{"compound": "antipolar Pbca-Hf0.5Zr0.5O2 with 1.56% O-site vacancies that are not charge-compensated", "system": "in-plane cell vectors of the polar phase's (001) plane scaled by -2% biaxial strain, own orientation of lowest energy, one special quasi-random Hf16Zr16O63 cell", "method": "DFT (LDA)", "remark": "not checked against measurements", "ΔE vs. polar Pca21 film [meV per formula unit]": -46.3}
{"compound": "polar orthorhombic ZrO2 (space group 29) with cation-site Sc at 6.25% and compensating O vacancies on 1.56% of the O sublattice", "system": "in-plane cell vectors of the polar phase's (111) plane scaled by +2% biaxial strain, own orientation of lowest energy, one special quasi-random Zr30Sc2O63 cell", "method": "HSE06 on r²SCAN+rVV10 geometries", "remark": "not checked against measurements", "ΔE vs. polar Pca21 film [meV per formula unit]": 0.0}
{"compound": "polar orthorhombic (Pca21) ZrO2", "system": "clamped to the polar phase's (001) plane at 0% biaxial strain, in its own lowest orientation", "method": "DFT (LDA)", "remark": "not checked against measurements", "ΔE vs. polar Pca21 film [meV per formula unit]": 0.0}
{"compound": "polar o-HfO2 with 6.25% of the cations replaced by Ce", "system": "in-plane cell vectors of the polar phase's (111) plane scaled by -1% biaxial strain, own orientation of lowest energy, one special quasi-random Hf30Ce2O64 cell", "method": "r²SCAN+rVV10", "remark": "not checked against measurements", "ΔE vs. polar Pca21 film [meV per formula unit]": 0.0}
{"compound": "Hf0.5Zr0.5O2 + 6.25 at.% La (cation basis), orthorhombic Pbca, antipolar, with 1.56% of O sites empty to balance the dopant charge", "system": "in-plane cell vectors of the polar phase's (111) plane scaled by -1% biaxial strain, own orientation of lowest energy, one special quasi-random Hf15Zr15La2O63 cell", "method": "HSE06 on r²SCAN+rVV10 geometries", "remark": "not checked against measurements", "ΔE vs. polar Pca21 film [meV per formula unit]": -2.2}
{"compound": "tetragonal (P42/nmc) HfO2 with uncompensated O vacancies on 1.56% of the O sites", "system": "coherent with the polar phase's (111) plane at +2% biaxial strain, in its own energetically preferred orientation, Hf32O63 simulation cell", "method": "HSE06 on r²SCAN+rVV10 geometries", "remark": "the same calculation in r2SCAN+rVV10 missed its lab check; the tetragonal cell is distorted, and is tetragonal only on average", "ΔE vs. polar Pca21 film [meV per formula unit]": 48.6}
{"compound": "polar orthorhombic ZrO2 (space group 29) with cation-site Gd at 6.25% and compensating O vacancies on 1.56% of the O sublattice", "system": "in-plane cell vectors of the polar phase's (111) plane scaled by +2% biaxial strain, own orientation of lowest energy, one special quasi-random Zr30Gd2O63 cell", "method": "r²SCAN+rVV10", "remark": "not checked against measurements", "ΔE vs. polar Pca21 film [meV per formula unit]": 0.0}
{"compound": "antipolar orthorhombic (Pbca) Hf0.5Zr0.5O2 with Sc on 6.25% of the cation sites and compensating vacancies on 1.56% of the O sites", "system": "clamped to the polar phase's (001) plane at +1% biaxial strain, in its own lowest orientation, one quasi-random Hf15Zr15Sc2O63 cell", "method": "DFT-r2SCAN", "remark": "not checked against measurements", "ΔE vs. polar Pca21 film [meV per formula unit]": -13.2}
{"compound": "Hf0.5Zr0.5O2 + 6.25 at.% Gd (cation basis), orthorhombic Pbca, antipolar, with 1.56% of O sites empty to balance the dopant charge", "system": "in-plane cell vectors of the polar phase's (001) plane scaled by 0% biaxial strain, own orientation of lowest energy, one special quasi-random Hf15Zr15Gd2O63 cell", "method": "DFT-PBEsol", "remark": "not checked against measurements", "ΔE vs. polar Pca21 film [meV per formula unit]": -8.1}
{"compound": "polar orthorhombic HfO2 (space group 29) with cation-site Ba at 3.12% and compensating O vacancies on 1.56% of the O sublattice", "system": "in-plane cell vectors of the polar phase's (111) plane scaled by 0% biaxial strain, own orientation of lowest energy, one special quasi-random Hf31BaO63 cell", "method": "r²SCAN+rVV10", "remark": "not checked against measurements", "ΔE vs. polar Pca21 film [meV per formula unit]": 0.0}
{"compound": "antipolar orthorhombic (Pbca) Hf0.5Zr0.5O2 with Ce on 6.25% of the cation sites", "system": "clamped to the polar phase's (001) plane at -1% biaxial strain, in its own lowest orientation, one quasi-random Hf15Zr15Ce2O64 cell", "method": "r²SCAN+rVV10", "remark": "not checked against measurements", "ΔE vs. polar Pca21 film [meV per formula unit]": -17.8}
{"compound": "antipolar orthorhombic (Pbca) HfO2", "system": "clamped to the polar phase's (111) plane at -3% biaxial strain, in its own lowest orientation", "method": "DFT-PBEsol", "remark": "not checked against measurements", "ΔE vs. polar Pca21 film [meV per formula unit]": -25.8}